Computed values

| compound | symmetry | case | method | electron effective mass [mₑ] |
|---|---|---|---|---|
| H4SnN2F2 | C2/m | +0.75% shear strain between [001] and [010] | LDA | 0.39 |
| In2Ga4Se3S3 | - | sheet, +6% uniaxial strain along a shortest lattice vector | PBEsol | 0.20 |